Computed values

Compound; Space group; System; Theory; Remark; Mean in-plane tensile surface stress [N/m]
Rb2AgVS4; Fddd; (011) surface, ending in Rb over S; r²SCAN+rVV10; -; 0.2
Nd2NCl3; Pbcn; (100) surface, ending in Cl over Nd; r²SCAN; 4f levels left out; 0.8
orthorhombic Sr3Au4Sn4; Immm; (114) face, outermost layer Au, subsurface Au and Sn; r²SCAN; -; 0.5
monoclinic Fe8Al2Si; C2/m; (51-1) face, outermost layer Fe8Al2Si, subsurface Fe8Al2Si; r²SCAN; -; 1.9
monoclinic CsHg5Cl11; C2/m; (010) face, outermost layer 2 Cl, subsurface 2 Hg; r²SCAN+rVV10; -; 0.1
monoclinic SrAg2SnSe2S2; C2; (10-1) face, outermost layer SeS, subsurface Ag; r²SCAN+rVV10; -; 1.0
monoclinic CdC6O4Cl2·3H2O; C2/c; (010) face, outermost layer 2 H, subsurface a half layer of O4H4 and 2 Cl; r²SCAN+rVV10; -; -0.1
orthorhombic ScPdGa2; Cmcm; (010) face, outermost layer Pd, subsurface 2 Ga; r²SCAN; -; 1.6